[DFT-r2SCAN] Ca2Ba (Immm): plasma frequency = 2.01 eV, RMS Fermi velocity = 2.86 ×10⁵ m/s, ρ0 × λ = 36.7 ×10⁻¹⁶ Ω m², minimum plasma energy ħω_p = 1.95 eV, maximum plasma frequency = 2.14 eV, resistivity scaling figure of merit ρλ for the best axis = 32.8 ×10⁻¹⁶ Ω m²
[DFT-r2SCAN] Al3Au3Sr (Pmmn): plasma frequency = 4.71 eV, RMS Fermi velocity = 7.73 ×10⁵ m/s, ρ0 × λ = 17.8 ×10⁻¹⁶ Ω m², minimum plasma energy ħω_p = 3.40 eV, maximum plasma frequency = 5.83 eV, resistivity scaling figure of merit ρλ for the best axis = 11.8 ×10⁻¹⁶ Ω m²
[DFT-r2SCAN] GaCu4Ca2Si3 (P-4m2): plasma frequency = 5.95 eV, RMS Fermi velocity = 7.85 ×10⁵ m/s, ρ0 × λ = 11.2 ×10⁻¹⁶ Ω m², minimum plasma energy ħω_p = 5.62 eV, maximum plasma frequency = 6.11 eV, resistivity scaling figure of merit ρλ for the best axis = 10.2 ×10⁻¹⁶ Ω m²
[DFT-r2SCAN] Y2AgSe (Cmcm): plasma frequency = 3.09 eV, RMS Fermi velocity = 4.21 ×10⁵ m/s, ρ0 × λ = 23.2 ×10⁻¹⁶ Ω m², minimum plasma energy ħω_p = 1.91 eV, maximum plasma frequency = 3.60 eV, resistivity scaling figure of merit ρλ for the best axis = 17.5 ×10⁻¹⁶ Ω m²
[DFT-r2SCAN] Ga3Lu5 (P6_3/mcm): plasma frequency = 1.89 eV, RMS Fermi velocity = 1.66 ×10⁵ m/s, ρ0 × λ = 26.8 ×10⁻¹⁶ Ω m², minimum plasma energy ħω_p = 1.71 eV, maximum plasma frequency = 1.97 eV, resistivity scaling figure of merit ρλ for the best axis = 26.4 ×10⁻¹⁶ Ω m²
[DFT-r2SCAN] Au6TiSc (Pmm2): plasma frequency = 3.89 eV, RMS Fermi velocity = 5.50 ×10⁵ m/s, ρ0 × λ = 19.3 ×10⁻¹⁶ Ω m², minimum plasma energy ħω_p = 3.04 eV, maximum plasma frequency = 4.45 eV, resistivity scaling figure of merit ρλ for the best axis = 15.2 ×10⁻¹⁶ Ω m²
[r²SCAN+rVV10] K2MnCr2Te6 (C2/m): plasma frequency = 0.76 eV, RMS Fermi velocity = 1.75 ×10⁵ m/s, ρ0 × λ = 171 ×10⁻¹⁶ Ω m², minimum plasma energy ħω_p = 0.42 eV, maximum plasma frequency = 0.89 eV, resistivity scaling figure of merit ρλ for the best axis = 132 ×10⁻¹⁶ Ω m²
[r²SCAN+rVV10] Bi2Au3Sb (Cmcm): plasma frequency = 6.69 eV, RMS Fermi velocity = 10.2 ×10⁵ m/s, ρ0 × λ = 11.9 ×10⁻¹⁶ Ω m², minimum plasma energy ħω_p = 6.44 eV, maximum plasma frequency = 6.82 eV, resistivity scaling figure of merit ρλ for the best axis = 11.4 ×10⁻¹⁶ Ω m²
[DFT-r2SCAN] NbSrO3 (Pnma): plasma frequency = 4.71 eV, RMS Fermi velocity = 6.67 ×10⁵ m/s, ρ0 × λ = 14.9 ×10⁻¹⁶ Ω m², minimum plasma energy ħω_p = 4.68 eV, maximum plasma frequency = 4.72 eV, resistivity scaling figure of merit ρλ for the best axis = 14.7 ×10⁻¹⁶ Ω m²
[DFT-r2SCAN] WVTi (Imma): plasma frequency = 4.04 eV, RMS Fermi velocity = 2.51 ×10⁵ m/s, ρ0 × λ = 8.94 ×10⁻¹⁶ Ω m², minimum plasma energy ħω_p = 3.66 eV, maximum plasma frequency = 4.64 eV, resistivity scaling figure of merit ρλ for the best axis = 7.42 ×10⁻¹⁶ Ω m²
[r²SCAN+rVV10] SrAgPb2Cl8 (P2/m): plasma frequency = 1.51 eV, RMS Fermi velocity = 3.44 ×10⁵ m/s, ρ0 × λ = 75.3 ×10⁻¹⁶ Ω m², minimum plasma energy ħω_p = 0.18 eV, maximum plasma frequency = 2.60 eV, resistivity scaling figure of merit ρλ for the best axis = 25.6 ×10⁻¹⁶ Ω m²
[DFT-r2SCAN] Rh4MnHf5 (P4/mmm): plasma frequency = 5.14 eV, RMS Fermi velocity = 5.43 ×10⁵ m/s, ρ0 × λ = 10.4 ×10⁻¹⁶ Ω m², minimum plasma energy ħω_p = 3.09 eV, maximum plasma frequency = 5.91 eV, resistivity scaling figure of merit ρλ for the best axis = 7.96 ×10⁻¹⁶ Ω m²
[DFT-r2SCAN] Ga3Zn3Ag (P6_3/m): plasma frequency = 7.92 eV, RMS Fermi velocity = 11.3 ×10⁵ m/s, ρ0 × λ = 9.36 ×10⁻¹⁶ Ω m², minimum plasma energy ħω_p = 7.09 eV, maximum plasma frequency = 9.38 eV, resistivity scaling figure of merit ρλ for the best axis = 6.84 ×10⁻¹⁶ Ω m²
[DFT-r2SCAN] Y2Zn6In (P-3m1): plasma frequency = 4.71 eV, RMS Fermi velocity = 5.10 ×10⁵ m/s, ρ0 × λ = 12.6 ×10⁻¹⁶ Ω m², minimum plasma energy ħω_p = 4.61 eV, maximum plasma frequency = 4.91 eV, resistivity scaling figure of merit ρλ for the best axis = 11.4 ×10⁻¹⁶ Ω m²
[DFT-r2SCAN] RhNi2Mn (I-4m2): plasma frequency = 3.50 eV, RMS Fermi velocity = 2.36 ×10⁵ m/s, ρ0 × λ = 10.6 ×10⁻¹⁶ Ω m², minimum plasma energy ħω_p = 3.26 eV, maximum plasma frequency = 3.61 eV, resistivity scaling figure of merit ρλ for the best axis = 10.2 ×10⁻¹⁶ Ω m²
[DFT-r2SCAN] Pd5RhBa8 (I-4): plasma frequency = 2.15 eV, RMS Fermi velocity = 3.03 ×10⁵ m/s, ρ0 × λ = 34.2 ×10⁻¹⁶ Ω m², minimum plasma energy ħω_p = 2.11 eV, maximum plasma frequency = 2.18 eV, resistivity scaling figure of merit ρλ for the best axis = 33.6 ×10⁻¹⁶ Ω m²